DFT results

ordered K₀.₇₅Na₀.₂₅H [Pm3̄m] by PBEsol+D3 (remark: doubtful: the cell and its end members may not have kept one structure) → formation energy referenced to the Fm3̄m phases of NaH and KH 34.81 meV per atom